PET-OMat-S+D3(BJ) (machine-learned potential) run on AsSb₃Se₂Te₄ in Cm finished: compression modulus = 33 GPa
LDA+SOC run on B1 BrNa, uniaxially strained by +1% along [110] finished: direction-averaged hole mass mh (harmonic mean) = 0.976 m₀
DFT-LDA run on BaO₆PbW in P312 finished: one-third of the trace of the high-frequency dielectric tensor = 4.994, orientationally averaged refractive index in the long-wavelength limit = 2.235
HSE06+D3(BJ) run on HfSe₆SnZr in P312, -1% (0001) biaxial strain finished: calculated Eg^dir = 0.656 eV, average of the two in-plane principal stresses (tension taken as positive) = -1.514 GPa, strain energy per atom = 2.427 meV per atom
r2SCAN+rVV10 run on ZnScIrPt in F-43m finished: near-Fermi-level density of states (DOS, window half-width ≈ 0.2 eV) = 0.286 states/eV per atom, mean Fermi velocity ⟨vF⟩ = 4.459 10⁵ m/s, free-carrier plasma energy averaged over all directions = 3.752 eV, (ρλ)_avg over directions = 23.97 10⁻¹⁶ Ω m²
PET-OMAD-S (machine-learned potential) run on HgP₂ in Pna2₁ finished: GH = 30.71 GPa, VRH Young's modulus = 79.05 GPa, Poisson's ratio (Voigt–Reuss–Hill average) = 0.287, polycrystalline P-wave velocity = 3.998 km/s, polycrystalline shear wave velocity = 2.185 km/s, Debye temperature derived from elastic moduli = 256.6 K
PET-OMat-S (machine-learned potential) run on ordered YP₀.₇₅Sb₀.₂₅ in Cmmm, fixed Y₄As₃Sb cell finished: wavenumber of the lowest-lying optical phonon at the Brillouin zone centre (negative if imaginary) = 80.71 cm-1
optB88-vdW run on HfPtSe₃Te in P3m1, -0.75% (0001) biaxial strain finished: strain energy per atom = 1.302 meV per atom, average of the two in-plane principal stresses (tension taken as positive) = -1.008 GPa
HSE06 hybrid DFT run on LaMgNO in Pmc2₁ finished: E_form = -1.96 eV atom⁻¹
HSE06 hybrid DFT run on LiSrP in P-6m2, +1.2% biaxial strain in the (11-20) plane finished: calculated Eg^dir = 1.747 eV, strain energy per atom = 2.115 meV per atom, average of the two in-plane principal stresses (tension taken as positive) = 1.234 GPa
PBEsol0 run on MgCu2GeTeSe3 in Cm finished: calculated band gap = 1.62 eV
DFT (PBEsol) run on Au₂CdS₂SeSiTe in Cm (remark: doubtful: it relaxed to a cell whose proportions differ from the given one's by over 8%) finished: E_form = -0.22 eV atom⁻¹
LAK run on Al₂Ni in P6̄2m, fixed IrAl₂ cell finished: near-Fermi-level density of states (DOS, window half-width ≈ 0.2 eV) = 0.380 states/eV per atom
EV93 run on S₄Sc₂Sr in I422 finished: electron effective mass m* = 0.92 m₀
r2SCAN meta-GGA run on B2 InPd, +1% (111) biaxial strain finished: a-axis length = 3.278 Å, mass per unit volume = 10.43 g/cm³, average nearest-neighbor distance ⟨dNN⟩ = 2.801 Å, shortest Pd–neighbor distance in the first coordination shell = 2.801 Å, first-shell Pd bond distance (max.) = 2.851 Å, relative change in the (111) interplanar spacing = -0.985 %; vs lab value: unstrained InPd (B2, Pm-3m): a = 3.249 Å
rSCAN run on PtGa in Pm-3m finished: calculated band gap = 0.00 eV; vs lab value: PtGa (B20, P213): band gap = 0 eV (a metal, no gap)
PBEsol+DMFT run on ordered Zr₀.₅Ti₀.₅B₂ in P6/mmm finished: largest persistent d-electron local moment in the paramagnet = 0.000 μ_B, maximum short-time (τ = 0) d-shell moment = 1.545 μ_B, quasiparticle mass enhancement 1/Z = 1.051
SevenNet-l3i5 (machine-learned potential) run on Sr3FeO in Pm-3m finished: cell volume per atom = 28.4 Å3/atom
DFT (PBEsol) run on KLi₂P in Fm3̄m finished: static dielectric constant ε0 = 18.6
DFT (PBEsol) run on HgPtTi in P4/nmm finished: E_form = -0.51 eV atom⁻¹
GFN1-xTB (tight binding) run on MoS₄Zr in Cm (remark: doubtful: it relaxed to a cell whose proportions differ from the given one's by over 8%) finished: cell volume per atom = 19.4 Å3/atom
DFT (PBEsol) run on MgCdZn2Te4 in R3m (remark: without LO-TO splitting) finished: maximum zone-center phonon frequency (no LO-TO splitting) = 272 cm-1
r2SCAN meta-GGA run on Ba₄Po₃S in Pm3̄m finished: E_form = -1.94 eV atom⁻¹
r2SCAN50 run on Cs2CaCdSb2 in P-4m2 finished: calculated Eg^dir = 3.281 eV